DFT results

Compound, System, Theory, Remark, Ionization energy [eV]
GeSc2Te4, sheet, PW91, -, 5.34
Sb4S3SeTe2, "nanosheet, uniaxial Δa/a_0 = +2%, with a the shortest lattice vector", DFT (LDA), doubtful, 5.35
SnS, "nanosheet, biaxially strained in plane by +3%", DFT-r2SCAN, doubtful: it relaxed to a cell whose proportions differ from the given one's by over 8%, 5.17
Pt2SSe3, "nanosheet, keeping the Ge2SSe3 lattice", DFT-PBEsol, doubtful, 5.34
ScSbSe2Te, "nanosheet, biaxially strained in plane by +1%", rSCAN, doubtful, 6.37
GaCrS2Br2, nanosheet, DFT-r2SCAN, doubtful, 6.48
SnSSe, nanosheet, DFT (LDA), -, 6.28
Bi2BrICl4, "sheet, +0.5% biaxial strain in its plane", HSE06@PBE, doubtful, 7.83
GeBi2Se2Te2, nanosheet, HSE06@PBE, doubtful, 6.26
GeSb2S4, sheet, rev-vdW-DF2, doubtful, 5.25
SnSe2, nanosheet, DFT-HSE06, -, 6.45
HfSTe, "nanosheet, biaxially strained in plane by +1%", DFT-PBE, -, 4.63
SbNbC2, nanosheet, DFT-PBEsol, doubtful, 5.88
SnGeS2, nanosheet, HSE06@PBE, -, 5.07
Sn2TiZrS8, "nanosheet, biaxially strained in plane by +1%", DFT-PBE, -, 6.54
GaS, nanosheet, HSE06@PBE, -, 6.84